{"formula": "Mg4PdGa intermetallic", "sg": "C2/c, no. 15", "xc": "r²SCAN", "ε_1 at 633 nm": -17, "ε_2 at 633 nm": 18}
{"formula": "Ca2GaSn intermetallic", "sg": "Amm2, no. 38", "xc": "r²SCAN", "λ at the reflectance dip [nm]": 550, "reflectance at the local minimum of the reflection spectrum [%]": 42}